## Nb2HfSr3O9 (space group P4/mmm), neutral O-site vacancy (site 2 of 4), 30 atoms per supercell
GGA-PBEsol results
DOS near EF (about ±0.4 eV): 0.210 states/eV per atom

## Sn8Cu3Au5 (space group P3m1)
r²SCAN+SOC results
DOS near EF (about ±0.4 eV): 0.328 states/eV per atom

## GaInNb4B2 (space group P-6m2), Ge-for-Ga substitution, 1 of 4 replaced
r²SCAN results
DOS near EF (about ±0.4 eV): 0.333 states/eV per atom

## Al4NiPt3 (space group P4/mmm)
AM05 results
DOS near EF (about ±0.4 eV): 0.388 states/eV per atom